At the r2SCAN level, brittle cleavage parallel to the (11-20) crystallographic plane of zirconium (space group P63/mmc, No. 194) (fracture between adjacent planes of atoms initially 1.62 Å apart) (remark: r2SCAN probably overstates the clean faces' magnetism) shows a traction at a rigid opening displacement of 0.15 Å of 7.48 GPa, a traction at a rigid opening displacement of 0.3 Å of 12.1 GPa, a traction at a rigid opening displacement of 0.45 Å of 14.7 GPa, a traction at a rigid opening displacement of 0.6 Å of 16.3 GPa, a traction at a rigid opening displacement of 0.8 Å of 17.4 GPa and a traction at a rigid opening displacement of 1.05 Å of 16.7 GPa.
At the r2SCAN level, cleavage through a sheet of In on Cu sites in the (100) plane of Cu (space group Fm-3m) (3.92 In per nm² or 1 per 4 primitive cells of the plane, neutral cell, cut between atomic planes 1.79 Å apart) shows a traction at a rigid opening displacement of 2.2 Å of 3.92 GPa.
At the r2SCAN level, brittle cleavage parallel to the (111) crystallographic plane of tungsten disilicide (space group I4/mmm, No. 139) (C11b-type, Si/Si cleavage, interplanar distance 0.37 Å at the cut) shows a traction at a rigid opening displacement of 0.15 Å of 22.0 GPa, a traction at a rigid opening displacement of 0.3 Å of 34.2 GPa, a traction at a rigid opening displacement of 0.45 Å of 39.9 GPa, a traction at a rigid opening displacement of 0.6 Å of 41.3 GPa, a traction at a rigid opening displacement of 0.8 Å of 38.9 GPa and a traction at a rigid opening displacement of 1.05 Å of 32.6 GPa.
At the PBEsol level, decohesion at a (100) layer of silicon atoms substituting for iron in iron (space group Im-3m, No. 229) (silicon sheet concentration 3.22/nm², equivalent to 1 in every 4 primitive planar cells, neutral supercell, split at an interlayer distance of 1.39 Å) shows a traction at a rigid opening displacement of 0.25 Å of 27.4 GPa, a traction at a rigid opening displacement of 0.45 Å of 37.0 GPa, a traction at a rigid opening displacement of 0.65 Å of 39.2 GPa, a traction at a rigid opening displacement of 0.9 Å of 35.0 GPa, a traction at a rigid opening displacement of 1.4 Å of 20.1 GPa and a traction at a rigid opening displacement of 2.2 Å of 8.88 GPa.
At the r2SCAN level, decohesion at a (0001) layer of cadmium atoms substituting for ruthenium in ruthenium (space group P63/mmc, No. 194) (cadmium sheet concentration 3.95/nm², equivalent to 1 in every 4 primitive planar cells, neutral supercell, split at an interlayer distance of 2.13 Å) (remark: r2SCAN probably overstates the clean faces' magnetism) shows a traction at a rigid opening displacement of 2.2 Å of 6.20 GPa.
At the r2SCAN level, brittle cleavage parallel to the (001) crystallographic plane of titanium dioxide (space group P42/mnm, No. 136) (rutile structure, cleaved between atomic layers 1.48 Å apart, both surfaces terminated by Ti and O) shows a traction at a rigid opening displacement of 1.05 Å of 27.4 GPa, a traction at a rigid opening displacement of 1.4 Å of 17.9 GPa, a traction at a rigid opening displacement of 1.9 Å of 9.11 GPa, a traction at a rigid opening displacement of 2.6 Å of 3.33 GPa and a traction at a rigid opening displacement of 3.6 Å of 0.72 GPa.
According to r2SCAN, brittle cleavage parallel to the (10-10) crystallographic plane of silica (space group P3121, No. 152) (α-quartz-type, split at a 0.61 Å interlayer spacing, exposing Si on one half and O on the other) has a traction at a rigid opening displacement of 0.15 Å of 24.0 GPa, a traction at a rigid opening displacement of 0.3 Å of 40.8 GPa, a traction at a rigid opening displacement of 0.45 Å of 51.4 GPa, a traction at a rigid opening displacement of 0.6 Å of 56.8 GPa, a traction at a rigid opening displacement of 0.72 Å of 58.0 GPa and a traction at a rigid opening displacement of 0.8 Å of 57.5 GPa.
At the r2SCAN level, brittle cleavage on a (-111) plane containing an interstitial hydrogen layer in hafnium oxide (space group P21/c, No. 14) (baddeleyite-type, cell axes ordered a < b < c, β = 100°, H density 4.57 nm⁻² or 2 per primitive 2D cell, charge-neutral, split between atomic layers spaced 0.67 Å, O outermost on each side) shows a traction at a rigid opening displacement of 2.2 Å of 2.98 GPa.
At the r2SCAN level, decohesion at a (111) layer of palladium atoms substituting for cobalt in cobalt disilicide (space group Fm-3m, No. 225) (fluorite prototype, 2.05 Pd/nm² or 1 per 4 primitive cells in the plane, uncharged cell, cleavage between planes with d = 1.53 Å, Si outermost on both fracture surfaces) shows a traction at a rigid opening displacement of 0.25 Å of 25.8 GPa, a traction at a rigid opening displacement of 0.45 Å of 28.8 GPa, a traction at a rigid opening displacement of 0.65 Å of 26.5 GPa, a traction at a rigid opening displacement of 0.9 Å of 20.9 GPa, a traction at a rigid opening displacement of 1.4 Å of 8.38 GPa and a traction at a rigid opening displacement of 2.2 Å of 1.85 GPa.
At the r2SCAN level, cleavage through a sheet of Al on Ta sites in the (10-10) plane of TaN (space group P-6m2) (WC-type structure, 2.95 Al per nm² or 1 per 4 primitive cells of the plane, neutral cell, cut between atomic planes 1.70 Å apart, with N outermost on one side and Ta on the other) (remark: r2SCAN probably overstates the clean faces' magnetism) shows a traction at a rigid opening displacement of 0.25 Å of 41.3 GPa, a traction at a rigid opening displacement of 0.45 Å of 49.3 GPa, a traction at a rigid opening displacement of 0.5 Å of 49.6 GPa, a traction at a rigid opening displacement of 0.65 Å of 47.3 GPa, a traction at a rigid opening displacement of 0.9 Å of 35.1 GPa and a traction at a rigid opening displacement of 1.4 Å of 11.2 GPa.
At the r2SCAN level, brittle cleavage on a (111) plane containing an interstitial carbon layer in iridium (space group Fm-3m, No. 225) (carbon sheet concentration 3.91/nm², equivalent to 1 in every 4 primitive planar cells, neutral supercell, split at an interlayer distance of 2.22 Å) shows a traction at a rigid opening displacement of 0.25 Å of 31.3 GPa, a traction at a rigid opening displacement of 0.45 Å of 35.8 GPa, a traction at a rigid opening displacement of 0.65 Å of 32.1 GPa, a traction at a rigid opening displacement of 0.9 Å of 23.5 GPa, a traction at a rigid opening displacement of 1.4 Å of 10.2 GPa and a traction at a rigid opening displacement of 2.2 Å of 2.93 GPa.